Calculated properties

| compound | symmetry | system | experiment | functional | remark | result |
|---|---|---|---|---|---|---|
| beta-Si3N4 | P6_3/m | (0001) facet, d_slab = 4.4 Å | Si3N4 (phase not stated): mean surface energy 1.8 J/m² (clean powder surface) | LAK | doubtful: it includes the strain energy of another functional's geometry | surface energy σ 3.16 J m⁻² |
| ordered K0.2Na0.8Cl | Immm | neutral H at an interstitial site, 30-atom simulation cell | - | PBEsol | - | maximum displacement of a host atom from its unrelaxed position 0.128 Å |